When cubic AmKO₆RaW in F-43m, No. 216 is calculated with r²SCAN shifted to the HSE06 gap, the long-wavelength refractive index is 2.15, the electronic dielectric constant is 4.61, the index of refraction at 589 nm is 2.28, the direct-transition absorption onset at α = 1 × 10⁴ cm⁻¹ is 2.41 eV, the calculated onset–gap separation (E_onset − E_gap) is 0.23 eV and the direct-transition absorption onset at α = 10 × 10⁴ cm⁻¹ is 2.86 eV. When rhombohedral Br₆Rb₄Sr in R-3c, No. 167 is calculated with r²SCAN+rVV10 shifted to the HSE06 gap, the long-wavelength refractive index is 1.66, the electronic dielectric constant is 2.74, the index of refraction at 589 nm is 1.68, the Δn (long-wavelength limit) is 0.006, the birefringence at a wavelength of 589 nm is 0.006 and the Vd is 37. When triclinic K₄O₄Ti in P-1, No. 2 is calculated with r²SCAN shifted to the HSE06 gap, the long-wavelength refractive index is 1.67, the electronic dielectric constant is 2.80, the index of refraction at 589 nm is 1.70, the Δn (long-wavelength limit) is 0.020, the birefringence at a wavelength of 589 nm is 0.021 and the Vd is 36. We ran r²SCAN+U shifted to the HSE06 gap on weberite-type Ag₂CoF₇Ga and found that its long-wavelength refractive index is 1.60, its electronic dielectric constant is 2.55, its index of refraction at 589 nm is 1.61, its Δn (long-wavelength limit) is 0.006, its birefringence at a wavelength of 589 nm is 0.007 and its Vd is 47. When RbCuScBr6 in P1 is calculated with r²SCAN+rVV10 shifted to the HSE06 gap, the long-wavelength refractive index is 1.96, the electronic dielectric constant is 3.84, the index of refraction at 589 nm is 2.54, the Δn (long-wavelength limit) is 0.161, the birefringence at a wavelength of 589 nm is 0.837 and the direct-transition absorption onset at α = 1 × 10⁴ cm⁻¹ is 2.10 eV. When alpha-LiNH2 in I-4 is calculated with r²SCAN shifted to the HSE06 gap, the long-wavelength refractive index is 1.59, the electronic dielectric constant is 2.53, the index of refraction at 589 nm is 1.61, the Δn (long-wavelength limit) is 0.005, the birefringence at a wavelength of 589 nm is 0.007 and the Vd is 45. We ran r²SCAN shifted to the HSE06 gap on rhombohedral ErLiS₂ in R-3m, No. 166 and found that its long-wavelength refractive index is 2.31, its electronic dielectric constant is 5.33, its index of refraction at 589 nm is 2.41, its Δn (long-wavelength limit) is 0.092, its birefringence at a wavelength of 589 nm is 0.113 and its Vd is 17. When rhombohedral O₄Pa₂S in R-3m, No. 166 is calculated with r²SCAN shifted to the HSE06 gap+SOC, the long-wavelength refractive index is 2.80, the electronic dielectric constant is 7.87, the index of refraction at 589 nm is 3.23, the Δn (long-wavelength limit) is 0.020, the birefringence at a wavelength of 589 nm is 0.048 and the direct-transition absorption onset at α = 1 × 10⁴ cm⁻¹ is 2.18 eV. When olivine-type AsLiMnO₄ is calculated with r²SCAN+U shifted to the HSE06 gap, the long-wavelength refractive index is 1.77, the electronic dielectric constant is 3.13, the index of refraction at 589 nm is 1.79, the Δn (long-wavelength limit) is 0.044, the birefringence at a wavelength of 589 nm is 0.045 and the Vd is 42. We ran r²SCAN+U shifted to the HSE06 gap on monoclinic Ba₂CuF₁₄Fe₂Zn in C2/c, No. 15 and found that its long-wavelength refractive index is 1.52, its electronic dielectric constant is 2.32, its index of refraction at 589 nm is 1.53, its Δn (long-wavelength limit) is 0.017, its birefringence at a wavelength of 589 nm is 0.018 and its Vd is 81. When Ca4TbO(BO3)3 in Cm is calculated with r²SCAN shifted to the HSE06 gap, the long-wavelength refractive index is 1.71, the electronic dielectric constant is 2.93, the index of refraction at 589 nm is 1.73, the Δn (long-wavelength limit) is 0.029, the birefringence at a wavelength of 589 nm is 0.030 and the Vd is 59. When orthorhombic Cd₂S₃Zn in Imm2, No. 44 is calculated with r²SCAN shifted to the HSE06 gap, the long-wavelength refractive index is 2.30, the electronic dielectric constant is 5.27, the index of refraction at 589 nm is 2.45, the Δn (long-wavelength limit) is 0.015, the birefringence at a wavelength of 589 nm is 0.014 and the direct-transition absorption onset at α = 1 × 10⁴ cm⁻¹ is 2.42 eV. We ran r²SCAN shifted to the HSE06 gap on rhombohedral ordered Mg₀.₅Hg₀.₅S in R-3m, No. 166 and found that its long-wavelength refractive index is 2.32, its electronic dielectric constant is 5.37, its index of refraction at 589 nm is 2.46, its Δn (long-wavelength limit) is 0.747, its birefringence at a wavelength of 589 nm is 0.898 and its direct-transition absorption onset at α = 1 × 10⁴ cm⁻¹ is 3.03 eV. We ran r²SCAN+U shifted to the HSE06 gap on Fe2TeO6 in P42/mnm and found that its long-wavelength refractive index is 2.16, its electronic dielectric constant is 4.67, its index of refraction at 589 nm is 2.25, its Δn (long-wavelength limit) is 0.122, its birefringence at a wavelength of 589 nm is 0.129 and its Vd is 17. We ran r²SCAN shifted to the HSE06 gap on rhombohedral F₃PbTl in R3c, No. 161 and found that its long-wavelength refractive index is 1.87, its electronic dielectric constant is 3.50, its index of refraction at 589 nm is 1.92, its Δn (long-wavelength limit) is 0.063, its birefringence at a wavelength of 589 nm is 0.073 and its Vd is 26. When Co2SiO4 in Imma is calculated with r²SCAN+U shifted to the HSE06 gap, the long-wavelength refractive index is 1.88, the electronic dielectric constant is 3.55, the index of refraction at 589 nm is 1.92, the Δn (long-wavelength limit) is 0.028, the birefringence at a wavelength of 589 nm is 0.032 and the Vd is 39. When Co2SiO4 (Imma) is measured, the refractive index is 1.95 (beta (modified spinel), at 589 nm, greatest principal value). We ran r²SCAN shifted to the HSE06 gap on Ba4Cr2TaS9 in P321 and found that its long-wavelength refractive index is 2.58, its electronic dielectric constant is 6.68, its index of refraction at 589 nm is 2.61, its Δn (long-wavelength limit) is 0.400, its birefringence at a wavelength of 589 nm is 0.069 and its direct-transition absorption onset at α = 1 × 10⁴ cm⁻¹ is 1.70 eV. When monoclinic AuNpO₈Te₂ in C2/m, No. 12 is calculated with r²SCAN+rVV10 shifted to the HSE06 gap, the long-wavelength refractive index is 2.33, the electronic dielectric constant is 5.43, the index of refraction at 589 nm is 2.47, the Δn (long-wavelength limit) is 0.223, the birefringence at a wavelength of 589 nm is 0.247 and the direct-transition absorption onset at α = 1 × 10⁴ cm⁻¹ is 1.55 eV. When Sc3InS6 in R3 is calculated with r²SCAN shifted to the HSE06 gap, the long-wavelength refractive index is 2.65, the electronic dielectric constant is 7.01, the index of refraction at 589 nm is 2.90, the Δn (long-wavelength limit) is 0.004, the birefringence at a wavelength of 589 nm is 0.016 and the direct-transition absorption onset at α = 1 × 10⁴ cm⁻¹ is 2.84 eV. When tetragonal Cl₈FeLi₆ in I4/mmm, No. 139 is calculated with r²SCAN+U shifted to the HSE06 gap, the long-wavelength refractive index is 1.73, the electronic dielectric constant is 3.01, the index of refraction at 589 nm is 1.76, the Vd is 47, the direct-transition absorption onset at α = 1 × 10⁴ cm⁻¹ is 5.32 eV and the calculated onset–gap separation (E_onset − E_gap) is 1.39 eV. We ran r²SCAN shifted to the HSE06 gap on cubic Ca₃In₂O₁₂Si₃ in Ia-3d, No. 230 and found that its long-wavelength refractive index is 1.75, its electronic dielectric constant is 3.07, its index of refraction at 589 nm is 1.77, its Vd is 61, its direct-transition absorption onset at α = 1 × 10⁴ cm⁻¹ is 6.34 eV and its calculated onset–gap separation (E_onset − E_gap) is 0.68 eV. In the lab, Ca3In2O12Si3 (Ia-3d) shows a refractive index of 1.775 (at 589 nm). We ran r²SCAN shifted to the HSE06 gap+SOC on monoclinic BiKP₂S₇ in P2₁/c, No. 14 and found that its long-wavelength refractive index is 2.51, its electronic dielectric constant is 6.32, its index of refraction at 589 nm is 2.76, its Δn (long-wavelength limit) is 0.132, its birefringence at a wavelength of 589 nm is 0.209 and its direct-transition absorption onset at α = 1 × 10⁴ cm⁻¹ is 2.66 eV. We ran r²SCAN+U shifted to the HSE06 gap on HgFePuO6 in P-31c and found that its long-wavelength refractive index is 2.55, its electronic dielectric constant is 6.52, its index of refraction at 589 nm is 2.95, its Δn (long-wavelength limit) is 0.244, its birefringence at a wavelength of 589 nm is 0.365 and its direct-transition absorption onset at α = 1 × 10⁴ cm⁻¹ is 2.20 eV. We ran r²SCAN+rVV10 shifted to the HSE06 gap on triclinic C₂₅H₂₀N₂O₈ in P1, No. 1 and found that its long-wavelength refractive index is 1.79, its electronic dielectric constant is 3.19, its index of refraction at 589 nm is 1.85, its Δn (long-wavelength limit) is 0.351, its birefringence at a wavelength of 589 nm is 0.420 and its direct-transition absorption onset at α = 1 × 10⁴ cm⁻¹ is 3.06 eV.